Computed values

At the r²SCAN level, Ag12AlZn3 (P4/mmm, No. 123) shows a mean ε2 over 800–2500 nm (interband only, no Drude term) of 22. According to r2SCAN+rVV10, Ir2Sb3Sr3 (Cmcm, No. 63) has a mean ε2 over 800–2500 nm (interband only, no Drude term) of 20. At the r²SCAN level, Cr2MoNi9 (P4/mmm, No. 123) shows a mean ε2 over 800–2500 nm (interband only, no Drude term) of 56. At the r2SCAN+rVV10 level, AlTe3Y4 (Cmmm, No. 65) shows a mean ε2 over 800–2500 nm (interband only, no Drude term) of 16. According to r²SCAN, Sr2MgAl3Ge4 (P-4m2) has a mean ε2 over 800–2500 nm (interband only, no Drude term) of 11. According to r²SCAN, Hf2Pt3Rh3 (Pmmm, No. 47) has a mean ε2 over 800–2500 nm (interband only, no Drude term) of 26. At the r²SCAN level, GePt5Y (P4/mmm, No. 123) shows a mean ε2 over 800–2500 nm (interband only, no Drude term) of 18. At the r²SCAN level, C2FeLu (Amm2, No. 38) shows a mean ε2 over 800–2500 nm (interband only, no Drude term) of 9.2.